When cubic Pt7Pb [Fm-3m] is calculated with PBEsol, the lowest optical phonon at the zone centre (negative if imaginary) is 71.32 cm⁻¹.